According to PBEsol, the strontium iridium gallium silicide Sr2Ir2GaSi (space group P4mm, No. 99) has an electronic density of states near the Fermi level (within about 0.2 eV) of 0.487 states/eV per atom, a Hill shear modulus of 39.68 GPa, a Young's modulus (Voigt–Reuss–Hill average) of 94.36 GPa, an elastic stiffness c11 of 164.5 GPa, an elastic stiffness c12 of 48.17 GPa and an elastic stiffness c13 of 25.29 GPa.
According to r2SCAN+SOC, A15 AuTa3 (space group Pm-3n, No. 223) (ε_biax = +1% in the (001) plane) has an electronic density of states near the Fermi level (within about 0.2 eV) of 1.284 states/eV per atom, a strain-induced change in total energy of 4.984 meV atom⁻¹ and an average in-plane normal stress (+ tensile, − compressive) of 4.504 GPa.
According to PBEsol, MoTaCN (space group Pmn21, No. 31) has an electronic density of states near the Fermi level (within about 0.2 eV) of 0.408 states/eV per atom, a Hill shear modulus of 196.0 GPa, a Young's modulus (Voigt–Reuss–Hill average) of 497.6 GPa, a Poisson's ratio from the Hill-averaged bulk and shear moduli of 0.269, a polycrystalline P-wave velocity of 7.116 km/s and a transverse acoustic velocity vT in polycrystalline form of 3.999 km/s.
According to LDA (VWN), the scandium niobium silicide ScNb2Si (space group P4/mmm, No. 123) has an electronic density of states near the Fermi level (within about 0.2 eV) of 0.841 states/eV per atom.
At the rMS-RPBEl level, intermetallic TaZnGaMg (space group I-4m2, No. 119) shows an electronic density of states near the Fermi level (within about 0.2 eV) of 0.768 states/eV per atom and a mean Fermi speed of 3.339 10⁵ m/s.
At the LDA level, molybdenum diarsenide (space group C2/m, No. 12) (under uniaxial strain of +4.5% in the [001] direction) shows an electronic density of states near the Fermi level (within about 0.2 eV) of 0.326 states/eV per atom, a strain-induced change in total energy of 22.79 meV atom⁻¹ and a uniaxial stress (+ tensile, − compressive) of 10.10 GPa.
According to LDA, the lanthanum platinum silicide LaPtSi (space group I41md, No. 109) (ε_biax = -1.5% in the (001) plane) has an electronic density of states near the Fermi level (within about 0.2 eV) of 0.633 states/eV per atom and an average in-plane normal stress (+ tensile, − compressive) of -2.394 GPa.
At the optB88-vdW level, intermetallic Nb2Co (space group Fmmm, No. 69) shows an electronic density of states near the Fermi level (within about 0.2 eV) of 1.162 states/eV per atom, a mean Fermi speed of 3.069 10⁵ m/s, a spin polarization near EF of -3.34 % and a largest on-site spin moment of 0.167 Bohr magnetons.